DFT results

Formula	Symmetry	Functional	Remark	Result
Cr₂S₂Cl	Pnma, no. 62	r2SCAN meta-GGA	-	magnetic moment 0.00 μ_B/atom
Mg₂MnMoO₆	R3, no. 146	r²SCAN+U+rVV10	-	max. atomic moment 4.09 Bohr magnetons; magnetization 0.00 T; lowest energy among non-FM spin configurations, referenced to FM -6 meV per magnetic atom
CoHfGeTe₂	P4/nmm, no. 129	r2SCAN meta-GGA	the magnetic order is undecided	magnetic moment 0.39 μ_B/atom
NaGdHgF₆	P3, no. 143	r2SCAN meta-GGA	-	calculated VBM–CBM gap 3.96 eV